First-principles data

Q: What does r2SCAN+rVV10 give for Ti5Si4(001) on a LiI(100) substrate?
A: The shortest distance across the interface is 2.64 Å and the dipole-induced potential shift at the interface is 0.0334 eV.

Task: estimate the a fit to the RPA's screening (on r2SCAN's bands) result for SrNiTeO6 (space group No. 149).
Answer: range-separation parameter 1.36 Å⁻¹

Q: What does DFT (r2SCAN) give for intermetallic Hf5Zr3Ti (space group No. 193)?
A: The net spin moment is 0.00 Bohr magnetons per atom.

Task: estimate the r2SCAN+rVV10 with HSE06 band edges result for the PtTe(0001)/MgI2(0001) contact (remark: this method failed a lab check: a barrier's change between two metals on one substrate).
Answer: electron Schottky barrier 2.03 eV and hole Schottky barrier 2.10 eV

Task: estimate the r2SCAN+rVV10 with HSE06 band edges result for 1L-PtTe2 on a Mo(110) electrode (remark: this method failed a lab check: a barrier's change between two contacts, against spectra).
Answer: electron Schottky barrier 1.01 eV and hole Schottky barrier -0.362 eV

Q: What does r2SCAN+rVV10 with HSE06 band edges give for the Cd(10-10)/BP(100) contact, lattice match 2 (remark: this method failed a lab check: a barrier's change between two metals on one substrate)?
A: The electron Schottky barrier is 1.33 eV and the hole Schottky barrier is 0.621 eV.

Q: What does r2SCAN+rVV10 give for LaB6(111) on a Li2S(111) substrate (remark: this method failed a lab check: work of separation)?
A: The work of separation is 0.519 J/m².

Q: What does r2SCAN with HSE06 band edges give for Lu on Si(110)?
A: The electron Schottky barrier is 0.475 eV and the hole Schottky barrier is 0.644 eV.

Task: estimate the r2SCAN+rVV10 with HSE06 band edges result for 1L-TiS3 on a TiS2 electrode (remark: this method failed a lab check: a barrier's change between two contacts, against spectra).
Answer: electron Schottky barrier 0.888 eV and hole Schottky barrier 0.227 eV

Q: What does DFT (r2SCAN) give for perovskite strontium tantalum oxynitride?
A: The bulk modulus B0 is 196 GPa.

Task: estimate the HSE06 with spin–orbit coupling result for the junction between Si0.125Ge0.75Sn0.125 and Si, coherently strained to (001)-oriented Si0.71875Ge0.28125.
Answer: conduction band lineup (Si measured from Si0.125Ge0.75Sn0.125) -0.410 eV, valence band lineup (Si0.125Ge0.75Sn0.125 measured from Si) 1.04 eV, calculated energy gap of Si0.125Ge0.75Sn0.125 0.312 eV and calculated energy gap of Si 0.940 eV

Q: What does r2SCAN with HSE06 band edges give for the SrGe/SiGe(110) metal-semiconductor junction?
A: The electron Schottky barrier is 0.533 eV and the hole Schottky barrier is 0.502 eV.

Q: What does DFT (r2SCAN) give for GaAl3P4 (gallium aluminum phosphide) (space group No. 215)?
A: The formation enthalpy is -0.69 eV/atom.

Q: What does DFT (r2SCAN) give for CaSc6Bi3 (space group P4mm)?
A: The calculated bandgap is 0.00 eV.

Q: What does r2SCAN+rVV10 give for VN(100) on a CaS(100) substrate, lattice match 2?
A: The shortest distance across the interface is 2.51 Å and the dipole-induced potential shift at the interface is 0.550 eV.

Task: estimate the r2SCAN+rVV10 result for In(001) on a BaZrO3(100) substrate.
Answer: shortest distance across the interface 2.29 Å and dipole-induced potential shift at the interface 2.82 eV

Q: What does DFT (r2SCAN) give for Co in Cu?
A: The solute-free stacking fault energy is 51.1 mJ/m² and the volume change per solute atom is 0.419 Å³.

Q: What does r2SCAN+rVV10 give for P-3m1 TiSe2(0001) on Cmc21 MoP2(010)?
A: The work of separation is 0.354 J/m², the shortest distance across the interface is 2.98 Å and the Φ(TiSe2) − Φ(MoP2) is 0.532 eV.

Q: What does DFT (r2SCAN) give for ZnIn2SnO6 (zinc indium tin oxide) (space group No. 73)?
A: The net spin moment is 0.00 Bohr magnetons per atom.

Task: estimate the r2SCAN+rVV10 result for Pd7Se2(001) on a Bi2GeO5(100) substrate.
Answer: shortest distance across the interface 2.17 Å and dipole-induced potential shift at the interface -0.522 eV

Q: What does r2SCAN+rVV10 with HSE06 band edges give for Re(0001) on Al-ended LiAlO2(101) (γ-LiAlO2 structure)?
A: The electron Schottky barrier is 3.21 eV.

Q: What does r2SCAN+rVV10 give for R-3m Bi4Se3(0001) on I41/amd TiO2(101) (remark: this method failed a lab check: work of separation)?
A: The work of separation is 0.315 J/m².

Q: What does r2SCAN+rVV10 give for In2BrCl (space group No. 26)?
A: The formation enthalpy is -0.86 eV/atom.

Q: What does r2SCAN+rVV10 give for LaCu2(10-11) on a ZnO(10-10) substrate?
A: The shortest distance across the interface is 2.26 Å and the dipole-induced potential shift at the interface is -1.57 eV.

Q: What does r2SCAN+rVV10 with HSE06 band edges give for P-3m1 SnSe2(0001) on R3m MoS2(0001)?
A: The valence band lineup (SnSe2 measured from MoS2) is -0.604 eV and the conduction band lineup (SnSe2 measured from MoS2) is -0.746 eV.

Q: What does r2SCAN+rVV10 with HSE06 band edges give for F-43m ZnS(110) on Pnma CaTiO3(010), fit 4?
A: The valence band lineup (ZnS measured from CaTiO3) is 2.00 eV and the conduction band lineup (ZnS measured from CaTiO3) is 1.48 eV.

Q: What does r2SCAN+rVV10 give for ZrGe2(010) on a ZrS2(0001) substrate (remark: this method failed a lab check: work of separation)?
A: The work of separation is 1.42 J/m².

Task: estimate the r2SCAN+rVV10 result for BeO(11-20) on a ZnTe(110) substrate.
Answer: work of separation 0.191 J/m², shortest distance across the interface 3.17 Å and dipole-induced potential shift at the interface -0.0867 eV

Task: estimate the r2SCAN+rVV10 result for Fm-3m NbC(100) on P63/mmc Tm(0001).
Answer: work of separation 3.08 J/m², shortest distance across the interface 2.38 Å and Φ(NbC) − Φ(Tm) 0.238 eV

Q: What does HSE06 with spin–orbit coupling give for the junction between ZnTe and InxGa1−xAs (x = 0.5), coherently strained to (110)-oriented InAs0.3125P0.6875?
A: The valence band lineup (ZnTe measured from In0.5Ga0.5As) is 0.00202 eV, the calculated energy gap of ZnTe is 2.01 eV and the calculated energy gap of In0.5Ga0.5As is 0.482 eV.

Task: estimate the r2SCAN+rVV10 with HSE06 band edges result for Fm-3m Ar(111) on R-3 MgPdF6(0001).
Answer: valence band lineup (Ar measured from MgPdF6) 0.911 eV and conduction band lineup (Ar measured from MgPdF6) 7.09 eV

Task: estimate the r2SCAN+rVV10 result for Ti5Al2C3(0001) on a SrO(100) substrate.
Answer: shortest distance across the interface 1.90 Å and dipole-induced potential shift at the interface 3.61 eV